We ran r²SCAN+rVV10 on Ga$_2$Al$_2$Te$_3$S$_3$ (space group Cm, monoclinic) and found that its calculated smallest direct gap is 1.435 eV. We ran HSE on YInSe$_2$ (space group R3m, rhombohedral) and found that its volume is 28.9 Å³ per atom. When ScAgTe$_2$ (space group P$\bar{3}$m1, trigonal) is calculated with GGA-PBEsol, the bulk modulus is 62 GPa. When Cd$_2$SeTe (space group R3m, rhombohedral) (+2% uniaxial strain along [0001]) is calculated with PBEsol+D3(BJ) (remark: doubtful: the gap is so narrow that the bands may be crossed or inverted), the calculated smallest direct gap is 0.021 eV. We ran DFT-LDA on LaAlSn (space group P$\bar{6}$m2, hexagonal) and found that its density of states within about 0.2 eV of the Fermi level is 0.181 states/eV per atom. We ran GFN1-xTB (tight binding) on B$_4$PAs$_2$Sb (space group Pmm2, orthorhombic) (+1% biaxial strain in the (100) plane) and found that its volume is 13.8 Å³ per atom. We ran HSE on AgInS2 (space group P-4m2) and found that its calculated band gap is 1.37 eV. In the lab, AgInS2 (phase not stated) shows a band gap of 1.95 eV. When InAl$_3$SbAs$_3$ (space group P3m1, trigonal) (-3% biaxial strain in the (10-10) plane) is calculated with DD-RSH-CAM, the calculated smallest direct gap is 0.989 eV.